Simulation summary

At the DFT (r2SCAN) level, In2Ga4O9 (C2/m) shows a density ρ of 6.17 g/cm3, a ΔE vs. competing phases of 9 meV atom⁻¹ and a cohesive energy of the solid of 4.78 eV per atom.

According to r²SCAN+rVV10, RbCl₃ (P2₁2₁2₁) has a density ρ of 2.71 g/cm3, a ΔE vs. competing phases of 12 meV atom⁻¹ and a cohesive energy of the solid of 2.48 eV per atom.

At the r²SCAN+D3 level, SbF₃ (Pnma) shows a density ρ of 4.77 g/cm3 and a ΔE vs. competing phases of -78 meV atom⁻¹. Experimentally, SbF3 (Ama2) has a density of 4.4 g/cm³ (298 K).

According to DFT (r2SCAN), BaSbS₃ (P2₁/c) has a density ρ of 3.84 g/cm3, a ΔE vs. competing phases of 109 meV atom⁻¹ and a cohesive energy of the solid of 3.80 eV per atom.

At the DFT (r2SCAN) level, Cu2BeHfTe4 (P-42m) shows a density ρ of 6.42 g/cm3, a ΔE vs. competing phases of 65 meV atom⁻¹ and a cohesive energy of the solid of 3.85 eV per atom.

At the DFT (r2SCAN) level, Mg₃Rh₅ (Im-3m) shows a density ρ of 8.43 g/cm3, a ΔE vs. competing phases of 61 meV atom⁻¹, a cohesive energy of the solid of 4.35 eV per atom and an electronic density of states at the Fermi level N(E_F) of 0.86 per eV per atom.

According to DFT (r2SCAN), Y₂CCl (R-3m) has a density ρ of 4.81 g/cm3, a ΔE vs. competing phases of 1 meV atom⁻¹, a cohesive energy of the solid of 5.62 eV per atom and an electronic density of states at the Fermi level N(E_F) of 0.37 per eV per atom.

According to DFT (r2SCAN), InGaS₂ (P-1) has a density ρ of 4.33 g/cm3, a ΔE vs. competing phases of 50 meV atom⁻¹ and a cohesive energy of the solid of 3.48 eV per atom.